Calculated properties

We ran HISS on interstitial H in amorphous In2O3 (in cells of 150 atoms) (remark: a learned potential made the glass; not checked against measurements) and found that its σ_sites of the minimum single-hop proton hopping barrier to another O, q = +1 is 0.28 eV.